Simulation summary

At the r²SCAN level, Y3PdCd3Ge2 in P-62m, #189 shows a maximum ρλ over the transport axes of 53.6 ×10⁻¹⁶ Ω m².